Computed values

| Formula | Symmetry | Case | Theory | Result |
|---|---|---|---|---|
| h-ZrRuP | P-62m | (20-21) surface | DFT-r2SCAN | work function 3.90 eV |
| orthorhombic CaTa2N4 | Cmcm | - | DFT-r2SCAN | density 9.14 g/cm³; energy above competing phases -32 meV/atom; cohesive energy 6.70 eV/atom |
| tetragonal Ca3Ga2O6 | I4/mmm | - | HISS | calculated band gap by HISS 4.23 eV; calculated excess of the least direct gap over the band gap by HISS 0.86 eV |
| monoclinic TaNi3 | - | - | DFT-r2SCAN | bulk modulus 244 GPa |
| hexagonal Bi2Si3O9 | P6_3/m | - | DFT-HSE06 | calculated band gap 5.03 eV |
| hexagonal HfTi2(11-21) surface | P6/mmm | - | DFT-r2SCAN | surface energy 2.17 J/m2 |
| orthorhombic MoRu2(010) surface | Cmcm | - | DFT-r2SCAN | work function 4.43 eV |
| orthorhombic GdUTe6(001) surface | Amm2 | - | r²SCAN+rVV10 | surface energy 0.18 J/m2 |
| monoclinic Ca2Zr3O8 | C2/m | - | DFT-HSE06 | calculated least direct gap 5.51 eV; calculated band gap with spin-orbit coupling 5.40 eV |
| tetragonal Fe2Zn5 | P4/mbm | - | revTPSS | density 7.92 g/cm³; states at Fermi level 0.42 per eV per atom |
| Lu15ScZr16O56 | C2 | - | DFT-r2SCAN | net moment 0.00 μB/atom |
| Nb3B4 | Immm | - | RPBE | adsorption energy of O by RPBE -1.455 eV |
| orthorhombic BaCaGe | Pnma | - | py-sc-fermi, on r²SCAN's energies with HSE06's band edges | log10 of the free electrons per cm³ at 300 K 20.1; Fermi level at 300 K, below the conduction-band bottom -0.25 eV; log10 of the dissolved donor atoms per cm³ 20.1 |
| cubic Sc3Ga5O12 | Ia-3d | interstitial iron (Fe_i) | the study of a defect (r²SCAN, against HSE06's band edges) | defect's formation energy in mid-gap, under the growth that favours it 2.43 eV; interstitial's formation energy in mid-gap, from its element 2.43 eV |
| orthorhombic Cu2MgIn2S5 | C222_1 | - | r²SCAN+rVV10 | density 4.23 g/cm³; energy above competing phases 19 meV/atom; cohesive energy 3.90 eV/atom |
| orthorhombic ScPtCd | Cmcm | - | DFT-r2SCAN | volume 18.9 Å³/atom |